First-principles data

r2SCAN predicts that gold-197 Mössbauer spectra of SrAu4Te (space group No. 216) has a quadrupole splitting (Au) of -2.93 mm/s, a field gradient Vzz (Au) of -27.6 ×10²¹ V/m² and a field gradient's asymmetry (Au) of 0.00. r2SCAN+rVV10 predicts that iridium-193 Mössbauer spectra of La4IrSe2S (space group No. 10) has a quadrupole splitting (Ir) of -7.02 mm/s, a field gradient Vzz (Ir) of -45.4 ×10²¹ V/m² and a field gradient's asymmetry (Ir) of 0.16. r2SCAN gives the 193Ir Mössbauer spectrum of Y2RhIrSi4 (space group Amm2) a quadrupole splitting (Ir) of 0.60 mm/s, a field gradient Vzz (Ir) of 3.89 ×10²¹ V/m² and a field gradient's asymmetry (Ir) of 0.18. r2SCAN predicts that the 193Ir Mössbauer spectrum of VCoIr (space group P63/mmc) has a quadrupole splitting (Ir) of -2.32 mm/s, a field gradient Vzz (Ir) of -15.1 ×10²¹ V/m² and a field gradient's asymmetry (Ir) of 0.00. r2SCAN gives iridium-193 Mössbauer spectra of Ti2IrPd (space group No. 123) a quadrupole splitting (Ir) of 0.72 mm/s, a field gradient Vzz (Ir) of 4.68 ×10²¹ V/m² and a field gradient's asymmetry (Ir) of 0.00. r2SCAN predicts that gold-197 Mössbauer spectra of Zr3Rh2AuZn3 (space group No. 189) has a quadrupole splitting (Au) of 2.25 mm/s, a field gradient Vzz (Au) of 21.2 ×10²¹ V/m² and a field gradient's asymmetry (Au) of 0.00. r2SCAN predicts that gold-197 Mössbauer spectra of CaPt2Au3 (space group No. 191) has a quadrupole splitting (Au) of 2.86 mm/s, a field gradient Vzz (Au) of 25.7 ×10²¹ V/m² and a field gradient's asymmetry (Au) of 0.55. r2SCAN gives gold-197 Mössbauer spectra of Ca2Rh3AuSn4 (space group No. 115) a quadrupole splitting (Au) of 1.24 mm/s, a field gradient Vzz (Au) of 11.7 ×10²¹ V/m² and a field gradient's asymmetry (Au) of 0.00.